compound & space group & functional & Sr₂CdSb₂–Sr₂CdBi₂ mixing energy (Cmc21 endmembers as reference) [meV atom⁻¹] \\
\hline
BiCdSr₂Sb & Cmc2₁, #36 & GGA-PBEsol & 0.052 \\